DFT results

| Formula | Symmetry | Case | Method | Remark | in-plane (basal) diffusion activation energy Q of La at 300 °C (net atomic transport, not tracer) [eV] | Base-10 logarithm of the in-plane (basal) diffusion coefficient of La for net transport rather than tracer motion, in cm²/s, at 100 °C | Base-10 logarithm of the in-plane (basal) diffusion coefficient of La for net transport rather than tracer motion, in cm²/s, at 300 °C | Base-10 logarithm of the in-plane (basal) diffusion coefficient of La for net transport rather than tracer motion, in cm²/s, at 400 °C |
|---|---|---|---|---|---|---|---|---|
| lanthanum disilicide | I4_1/amd | 0.2 at% La above stoichiometry | RPBE + transition-state theory with r2SCAN vibrations | the same calculation in r2SCAN missed its lab check on diffusion in compounds; leaves out a mechanism that could be faster; a lower path may exist | 3.88 | -51.5 | -33.2 | -28.2 |